Pnma YScO3(100) on I-42d CuInS2(110) by r2SCAN+rVV10 with HSE06 band edges -> valence band step from the substrate to the film -2.50 eV, conduction band step from the substrate to the film 2.61 eV
cubic Ge(100) with a cubic SrO(100) overlayer by r2SCAN+rVV10 -> interfacial work of separation 0.673 J/m2, d_min (film–substrate) 1.85 Å, dipole potential step across the interface -2.35 eV
Li1 Se2 Si1 (P-1) by r2SCAN -> K_0 24 GPa
Fm-3m Al(110) on Cm InGa3N4(010) [wurtzite (11-20)] by r2SCAN+rVV10 (remark: this method failed a lab check: work of separation) -> interfacial work of separation 2.06 J/m2
ZnxCd1−xTe (x = 0.3125)/ZnxCd1−xTe (x = 0.5) interface (substrate: Zn0.375Cd0.625Te(001)) by HSE06+SOC -> conduction band step from the first layer to the second layer 0.113 eV, valence band step from the second layer to the first layer -0.0108 eV, calculated E_g(first layer) 1.40 eV, calculated E_g(second layer) 1.50 eV
triclinic HfZrO4(101) [baddeleyite (-101)]/cubic KZnF3(110) stack by r2SCAN+rVV10 with HSE06 band edges -> valence band step from the substrate to the film 1.01 eV, conduction band step from the substrate to the film 0.00267 eV
cubic Ge(110) with an orthorhombic BaAu2P4(001) overlayer by r2SCAN+rVV10 -> d_min (film–substrate) 2.35 Å
tetragonal Mo2N(101) with a cubic NiSi2(111) overlayer by r2SCAN+rVV10 -> d_min (film–substrate) 2.43 Å, contact potential difference Φ(film) − Φ(substrate) 1.05 eV
tetragonal SnO(001) with a cubic ScNiSb(100) overlayer by r2SCAN+rVV10 -> interfacial work of separation 0.982 J/m2, d_min (film–substrate) 2.52 Å, dipole potential step across the interface -0.112 eV
shcherbinaite-structured V2O5(001) covered by Pt(001) by r2SCAN+rVV10 with HSE06 band edges -> Schottky barrier to the conduction band 0.542 eV
Fm-3m Pt(111) on I-42d CuAlS2(101) by r2SCAN+rVV10 (remark: this method failed a lab check: work of separation) -> interfacial work of separation 1.63 J/m2
Pnma LaScO3(100) on P4mm BaTiO3(110) by r2SCAN+rVV10 with HSE06 band edges -> valence band step from the substrate to the film -0.199 eV, conduction band step from the substrate to the film 2.36 eV
P42/n Hf3Ge(100) on Cm AlGa3N4(010) [wurtzite (11-20)] by r2SCAN+rVV10 -> d_min (film–substrate) 2.00 Å, dipole potential step across the interface -0.803 eV
Bi2Te2S/In2Se3-down van der Waals heterostructure by r2SCAN+rVV10 with HSE06 band edges -> conduction band step from the bottom layer to the top layer -0.955 eV
F-43m YPtSb(110) on I-42d CuAlSe2(110) by r2SCAN+rVV10 -> interfacial work of separation 1.01 J/m2, d_min (film–substrate) 2.39 Å, dipole potential step across the interface -0.889 eV
Ga1 Ge1 O3 (P21/c), (10-1)-oriented surface by r2SCAN -> surface energy γ 0.6 J/m2
Fm-3m Pt(100) on Fd-3m YPt2(111), fit 4 by r2SCAN+rVV10 -> interfacial work of separation 4.88 J/m2, d_min (film–substrate) 2.62 Å, contact potential difference Φ(film) − Φ(substrate) 2.04 eV
Fm-3m ZrN(100) on R-3m B(01-12) by r2SCAN+rVV10 (remark: this method failed a lab check: work of separation) -> interfacial work of separation 2.72 J/m2
interface between amorphous Sc0.9Ca0.1O1.45 and 4H-SiC by r2SCAN with hybrid band edges (remark: a learned potential made the glass; this method failed a lab check: barrier for electrons) -> conduction band step from the semiconductor to the insulator 0.616 eV
cubic BaSnO3(110) with an orthorhombic SrV2O6(001) overlayer by r2SCAN+rVV10 -> interfacial work of separation 1.21 J/m2, d_min (film–substrate) 1.77 Å, dipole potential step across the interface 0.628 eV
tetragonal ThSiO4(100) with a rhombohedral Sb(0001) overlayer by r2SCAN+rVV10 (remark: this method failed a lab check: work of separation) -> interfacial work of separation 0.412 J/m2
hexagonal Mg(0001) with a tetragonal MoO2(101) overlayer by r2SCAN+rVV10 -> interfacial work of separation 1.68 J/m2, d_min (film–substrate) 1.93 Å
hexagonal Na3Sb(10-10)/rhombohedral Al2O3(01-12) stack by r2SCAN+rVV10 with HSE06 band edges -> valence band step from the substrate to the film 4.02 eV, conduction band step from the substrate to the film -3.29 eV
orthorhombic Sr3GeO(010) with an orthorhombic GeAsSe(001) overlayer by r2SCAN+rVV10 -> interfacial work of separation 0.986 J/m2, d_min (film–substrate) 2.90 Å, dipole potential step across the interface 2.76 eV
cubic ZrO2(111) with an orthorhombic FeSe2(010) overlayer by r2SCAN+rVV10 -> interfacial work of separation 0.344 J/m2, d_min (film–substrate) 2.88 Å, dipole potential step across the interface -0.0754 eV
cubic RbI(110) with a tetragonal GeO2(100) overlayer by r2SCAN+rVV10 -> interfacial work of separation 0.356 J/m2, d_min (film–substrate) 2.86 Å, dipole potential step across the interface 1.55 eV
P63/mmc AuSn(10-10) on P63/mmc CrSb(10-10) by r2SCAN+rVV10 -> interfacial work of separation 1.91 J/m2, d_min (film–substrate) 2.79 Å, contact potential difference Φ(film) − Φ(substrate) -0.702 eV
In0.875Ga0.125As/In0.0625Al0.5Ga0.4375As0.6875Sb0.3125 on InP(001) by HSE06+SOC -> conduction band step from the first layer to the second layer 0.935 eV, valence band step from the second layer to the first layer 0.00258 eV, calculated E_g(first layer) 0.369 eV, calculated E_g(second layer) 1.31 eV
cubic HfO2(110)/monoclinic SrBi2O4(100) stack by r2SCAN+rVV10 with HSE06 band edges -> valence band step from the substrate to the film -0.0447 eV, conduction band step from the substrate to the film 1.85 eV
tetragonal CuAlSe2(110)/tetragonal CuGaS2(110) stack by r2SCAN+rVV10 with HSE06 band edges -> valence band step from the substrate to the film 0.139 eV, conduction band step from the substrate to the film 0.265 eV
orthorhombic Cu2CdSiSe4(010)/tetragonal CuGaSe2(101) stack by r2SCAN+rVV10 with HSE06 band edges -> valence band step from the substrate to the film -0.354 eV, conduction band step from the substrate to the film -0.144 eV
tetragonal MoB(001) with an orthorhombic CrB(010) overlayer by r2SCAN+rVV10 -> interfacial work of separation 4.97 J/m2, d_min (film–substrate) 1.85 Å, contact potential difference Φ(film) − Φ(substrate) -0.482 eV